Within HSE06, orthorhombic NbTi₃C₄ in Cmmm is found to have a density of states within about 0.2 eV of the Fermi energy of 0.169 states/eV per atom.
monoclinic Hf₄NbMoC₆ in C2/m was studied in HSE06, where its heat of formation equals -0.82 eV atom⁻¹.
Within PBEsol, tetragonal Sn₄O₅ in I4/m is found to have a lowest optical-branch frequency at the BZ center (negative for an imaginary mode) of -272.1 cm⁻¹.
Within HSE06, tetragonal Ti₂PdZn in I4/mmm is found to have a heat of formation of -0.33 eV atom⁻¹.
Within PBEsol, rhombohedral LiNa₂BiBr₆ in R3 is found to have a total (electronic + ionic) dielectric constant of 8.4.
Within r2SCAN+D4, rhombohedral Li₂MgZnN₂ in R3m (+1.5% [112̄0]/[11̄00] shear strain) is found to have an E_strain of 0.643 meV atom⁻¹ and a shear stress of 1.405 GPa.
tetragonal MoAu₂Cu in P4/mmm was studied in PBEsol (remark: without LO-TO splitting), where its highest optical phonon frequency at Γ equals 202 cm⁻¹.
Within r2SCAN, orthorhombic BaSrCu₃O₅ in Amm2 ((001) biaxial strain, ε = -1%) is found to have a lowest optical-branch frequency at the BZ center (negative for an imaginary mode) of 56.73 cm⁻¹.